Simulation summary

amorphous SiO<sub>2</sub> with 4.1 OH/nm², reaction [C4H7O2]* + MoO2Cl2 → Cl* + [C4H7O2]MoO2Cl at a full inhibitor layer of butanoic acid (bound by nPrCOOH + OH* → C4H7O2* + H2O; 3.4 per nm²), 1.45 nm² supercell / r2SCAN+rVV10 (remark: one patch of a glass that a learned potential made; the slab has a lower form) / QTAIM charge of the reacting Si atom at the transition state 3.23 e / QTAIM charge of the reacting O atom at the transition state -1.27 e / QTAIM charge of the reacting Mo atom at the transition state 2.56 e / QTAIM charge of the reacting Cl atom at the transition state -0.67 e